First-principles data

| Crystal | Case | Method | Result |
|---|---|---|---|
| an intermediate of the gas-phase protolysis Pt(CH3)3Cp + HBr → Pt(CH3)2CpBr + CH4 | singlet, whose only reacting bonds are the old Pt-C and the new H-C | ωB97X-D3(BJ) | Pt–C distance (bond broken in the reaction) 2.49 Å; Pt–C Mayer BO (bond cleaved in the reaction) 0.37; H–Br distance (bond broken in the reaction) 2.47 Å; H–Br Mayer BO (bond cleaved in the reaction) 0.15; Pt–Br distance (bond formed in the reaction) 3.51 Å; MBO of the Pt–Br bond that forms in the reaction 0.20 |
| gas-phase MeCp protonolysis MeCpPtMe3 + HBr → Pt(CH₃)₃Br + MeCpH | MeCpH: 1-methylcyclopentadiene | ωB97X-D3(BJ) | length of the reacting Pt–C bond in the first reactant 2.31 Å; Pt–C Mayer bond order in the first reactant (reacting bond) 1.36; Hirshfeld atomic charge on platinum in reactant 1 0.49 e; length of the reacting H–Br bond in the second reactant 1.42 Å; MBO of the reacting H–Br bond in reactant 2 0.99 |
| transition state of the gas-phase protolysis Pt(CH3)3Cp + N2H4 → Pt(NH2NH)(CH3)2Cp + CH4 | singlet path | ωB97X-D3(BJ) | length of the Pt-C bond being cleaved 2.31 Å; Pt–C Mayer BO (bond being broken) 0.46; length of the H-N bond being cleaved 1.32 Å; H–N Mayer BO (bond being broken) 0.35; r_Pt–N (forming bond) 2.17 Å; Mayer bond order of the incipient Pt···N bond 0.74 |